## germanium (100) surface in the 2×1 reconstruction with one fluorine atom at each end of every dimer, etch step (*Ge)GeF3 + HCl(g) → *GeH + GeClF3(g) (HCl breaking the last Ge-Ge back bond; once the site has reacted with 2 F2), 1.28 nm² supercell
HSE06-D3(BJ)//r2SCAN+rVV10 results
remark: r2SCAN+rVV10 missed its lab check on barriers; other bonds change too
activation barrier (from the adsorbed state): 1.75 eV
transition-state energy (relative to the separated reactants): 1.40 eV

## α-cristobalite SiO2(101) with 4.9 single silanols per nm², etch step (*NH)(*O)2SiF + H2O(g) → (*O)2SiF(OH)···*NH2 (H2O adding across the Si-N back bond; NH in place of one of the site's O neighbours), 1.63 nm² cell
r2SCAN+rVV10 results
remark: this method missed its lab check on barriers
activation barrier (from the adsorbed state): 1.52 eV
transition-state energy (relative to the separated reactants): 0.83 eV
reverse barrier: 1.08 eV

## β-Si3N4(0001) with 6.0 NH2 and 6.0 NH per nm², reaction N-BCl2* + NH3 → N-BCl(NH2)* + HCl (co-reactant's ligand exchange; following N-H* + BCl3 → N-BCl2* + HCl; the grafted B is bonded to one NH of the surface), 1.50 nm² cell
ωB97M-V//r2SCAN+rVV10 results
remark: r2SCAN+rVV10 missed its lab check on barriers
activation barrier (largest rise from a minimum to a saddle): 0.43 eV
reverse barrier (largest rise from a minimum to a saddle): 0.69 eV

## Si(111)(2×2) surface reconstructed with adatoms and rest atoms, no adsorbates, etch step CF3I(g) → CF3 (on 1 Si) + I (on 1 Si) (CF3I breaking its C-I bond), surface unit cell of 1.54 nm²
r2SCAN+rVV10 results
remark: not checked against measurements
activation barrier (from the adsorbed state): 0.33 eV
transition-state energy (relative to the separated reactants): -0.22 eV
reverse barrier: 2.95 eV

## CaMgSi2O6 (amorphous), reaction Ca-O + NH3 → Ca-NH2 + H-O of one molecule with one Ca-O bond, one bond, 2.31 Å, low-TS and low-product site, attacked Ca: 6 O, leaving O: 1 Si, 2 Ca, at 108° and 132° to the bond
r2SCAN on r2SCAN+rVV10 geometries results
remark: barely checked against measurements; a learned potential made the glass; other bonds change too; probably about 0.2 eV too low, to judge by coupled cluster on molecules; the search is unsure in glasses with a metal; includes the molecule's move from another atom, where it may react more easily; the attacked bond doesn't fully break
activation barrier (from the molecule's lowest state beside the bond): 1.09 eV

## hydroxylated rutile SnO2(110), with 4.7 terminal OH and 4.7 bridging OH per nm², reaction O-H* + O-SnMe(NMe2)2* → (O)2SnMe(NMe2)* + HNMe2 (later ligand exchange; following O-H* + SnMe(NMe2)3 → O-SnMe(NMe2)2* + HNMe2; the grafted Sn is bonded to one O and one OH of the surface), 1.29 nm² cell
rev-vdW-DF2//r2SCAN+rVV10 results
remark: r2SCAN+rVV10 missed its lab check on barriers; sensitive to the slab's thickness
activation barrier: 0.32 eV

## fluorine-passivated β-Ga2O3(010) with 11.6 fluorine atoms per nm², ligand transfer F* + CH3OH → OCH3* + HF, which hands OCH3 to a top Ga atom (originally bonded to 3 F and 2 O), surface unit cell of 1.37 nm²
rev-vdW-DF2//r2SCAN+rVV10 results
remark: r2SCAN+rVV10 missed its lab check on barriers; the surface is metastable, as it has a lower form
activation barrier (from the adsorbed state): 1.09 eV
transition-state energy (relative to the separated reactants): -0.51 eV
reverse barrier (from the adsorbed products): 0.76 eV
overall barrier (largest rise from any state to a later one, desorption included): 1.37 eV

## WO3 (amorphous), reaction W-O + NH3 → W-NH2 + H-O of one molecule with one W-O bond, single reaction site picked for a low TS: breaking bond 1.94 Å, first shell of attacked W 5 O, first shell of leaving O 2 W, angle at leaving atom 105°
r2SCAN+rVV10 results
remark: barely checked against measurements; a learned potential made the glass; other bonds change too; its cells are open ones, with large voids; probably about 0.2 eV too low, to judge by coupled cluster on molecules; the search is unsure in glasses with a metal
activation barrier (from the molecule's lowest state beside the bond): 1.15 eV

## otherwise bare GaAs(110), reaction H* + H* → H2(g) (recombinative desorption) at two bonded surface atoms (Ga-H and Sb-H), surface cell area 1.35 nm²
RPBE//r2SCAN+rVV10 results
remark: r2SCAN+rVV10 missed its lab check on barriers
activation barrier: 0.96 eV
reverse barrier (from the adsorbed products): 1.33 eV

## otherwise H-covered 4H-SiC(11-20), reaction F* + H* → HF(g) (recombinative desorption) at two bonded surface atoms (Si-F and C-H), 1.07 nm² cell
HSE06-D3(BJ)//r2SCAN+rVV10 results
remark: r2SCAN+rVV10 missed its lab check on barriers
activation barrier: 3.89 eV
reverse barrier (from the adsorbed products): 0.06 eV
overall barrier (largest rise from any state to a later one, desorption included): 4.45 eV

## hydroxylated α-Al2O3(0001) surface bearing 15.3 bridging OH per nm², reaction O-H* + O-Ta(NtBu)(NEt2)2* → (O)2Ta(NtBu)(NEt2)* + HNEt2 (later ligand exchange; following O-H* + Ta(NtBu)(NEt2)3 → O-Ta(NtBu)(NEt2)2* + HNEt2; the grafted Ta is bonded to one O and two OH of the surface), 1.37 nm² surface cell
HSE06-D3(BJ)//r2SCAN+rVV10 results
remark: r2SCAN+rVV10 missed its lab check on barriers
activation barrier (from the start of the path): 0.14 eV
reverse barrier (from the adsorbed products): 0.03 eV

## otherwise bare InN(10-10), reaction Al(CH3)2* → AlCH3* + CH3* (decomposition of an adsorbed fragment; the group's CH3 moves to a surface In atom that is three or more bonds from its site, and its Al atom bonds to a surface N atom that is two bonds from its site) at two bonded surface atoms (In-H and N-Al(CH3)2), surface cell area 1.61 nm²
RPBE//r2SCAN+rVV10 results
remark: r2SCAN+rVV10 missed its lab check on barriers
activation barrier (largest rise from a minimum to a saddle): 0.12 eV
reverse barrier: 0.56 eV

## GaAs(100)-(2×2), ending in As dimers with one H each, etch step *Ga + *AsH + HF(g) + H2O(g) → *Ga-F + *AsH-H + H2O(g) (HF splitting its H-F bond over Ga and AsH, with H2O as the proton's relay), 1.28 nm² cell
ωB97M-V//r2SCAN+rVV10 results
remark: not checked against measurements
activation barrier (from the adsorbed state): 1.22 eV
transition-state energy (relative to the separated reactants): 0.35 eV
reverse barrier (from the adsorbed products): 0.75 eV

## unpassivated a-InGaZnO4 surface, reaction SiCl4 → SiCl3* + Cl* (dissociative adsorption), 1.16 nm² surface cell
RPBE//r2SCAN+rVV10 results
remark: r2SCAN+rVV10 missed its lab check on barriers; one patch of a glass that a learned potential made
activation barrier (from the adsorbed state): 0.27 eV
transition-state energy (relative to the separated reactants): 0.71 eV
reverse barrier (largest rise from a minimum to a saddle): 1.90 eV
overall barrier (largest rise from any state to a later one): 0.71 eV

## hydrogenated amorphous silicon carbide (SiC:H) with 42% H (modelled as Si40C44H60), reaction Si-CH3 + CH3OH → Si-OCH3 + CH4 of one molecule with one Si-CH3 bond, at the bond with the lowest transition state found
rev-vdW-DF2 on r2SCAN+rVV10 geometries results
remark: barely checked against measurements; the glass is a bond-switching model; probably about 0.2 eV too low, to judge by coupled cluster on molecules
activation barrier (from the molecule's lowest state beside the bond): 1.39 eV

## fluorinated w-ZnO(10-10) (11.9 F/nm²), ligand transfer F* + CH3OH → OCH3* + HF, which hands OCH3 to a top Zn atom (originally bonded to 4 F and 1 O), surface unit cell of 1.34 nm²
HSE06-D3(BJ)//r2SCAN+rVV10 results
remark: r2SCAN+rVV10 missed its lab check on barriers; a higher saddle may lie on the way; the surface is metastable, as it has a lower form
activation barrier (from the adsorbed state): 0.57 eV
transition-state energy (relative to the separated reactants): -0.24 eV
reverse barrier (from the adsorbed products): 0.10 eV
overall barrier (largest rise from any state to a later one, desorption included): 0.76 eV

## bare InAs(111)B-(2×2), reaction Si2H6(g) → SiH3* + SiH3* (dissociative adsorption) at two atoms of one trimer (bare As and bare As), surface cell area 1.92 nm²
rev-vdW-DF2//r2SCAN+rVV10 results
remark: r2SCAN+rVV10 missed its lab check on barriers
activation barrier (from the adsorbed state): 1.77 eV
transition-state energy (relative to the separated reactants): 1.41 eV
reverse barrier: 1.85 eV
overall barrier (largest rise from any state to a later one): 1.77 eV

## Si0.5Ge0.5(100)-(2×1), with one F on each dimer atom, etch step F2(g) → F (on a further Ge) + F (on a further Si), with the surface's Si-Ge and Ge-F parted, and Ge-F formed (the first reaction of F2 near the Si-Si back bond of (*Si)SiF3; once the site has reacted with 2 F2), near the site: one Si atom starts bonded to Si at 2.34, Si at 2.36, Si at 2.38, Ge at 2.40 Å, 1.22 nm² cell
HSE06-D3(BJ)//r2SCAN+rVV10 results
remark: r2SCAN+rVV10 missed its lab check on barriers; another bond may react more easily; one random arrangement of the alloy; the saddle may be that of another motion
activation barrier (from the adsorbed state): 0.09 eV
transition-state energy (relative to the separated reactants): 0.05 eV
reverse barrier: 5.79 eV
overall barrier (largest rise from any state to a later one): 0.09 eV

## Ta(110) clean surface, reaction ZnEt* → Zn* + Et* (further dissociation; following ZnEt2 → ZnEt* + Et*; the grafted Zn is bonded to three Ta of the surface), surface cell area 1.23 nm²
rev-vdW-DF2//r2SCAN+rVV10 results
remark: not checked against measurements
activation barrier: 0.42 eV
reverse barrier: 0.65 eV

## Ti(0001) with 3.4 Cl per nm² on its terrace, etch step *TiCl2 + *Cl → TiCl3(g) (the Ti is an adatom, and takes Cl from the terrace), 1.19 nm² cell
r2SCAN+rVV10 results
remark: not checked against measurements; r2SCAN+rVV10's magnetism here may be an artefact
activation barrier (from an intermediate): 0.78 eV
reverse barrier (from an intermediate): 0.58 eV